crystal & space group & method & result \\
\hline
Hf5 Pd1 Sb3 & P6$_3$/mcm, #193 & r2SCAN & ε″ (interband, 0.5 eV) 79; ε″ (interband, 0.75 eV) 58; ε″ (interband, 1 eV) 36; ε″ (interband, 1.25 eV) 30; ε″ (interband, 1.5 eV) 23; ε″ (interband, 2 eV) 22 \\
As4 Ca1 Pd6 & P$\bar{6}$m2, #187 & r2SCAN & ε″ (interband, 3 eV) 11; ε″ (interband, 5 eV) 7.1 \\
V6FeCo & P4/mmm & r2SCAN & ε″ (interband, 3 eV) 21; ε″ (interband, 5 eV) 10 \\
Nb3 Si4 Ti2 & P2$_1$/c, #14 & r2SCAN & ε″ (interband, 3 eV) 14; ε″ (interband, 5 eV) 11 \\